Calculated properties

| Crystal | Space group | Method | Surface energy [J/m²] | Work function [eV] |
|---|---|---|---|---|
| scandium nickel carbide Sc3NiC4 | Immm | r²SCAN, for its lowest face | 1.57 | 3.38 |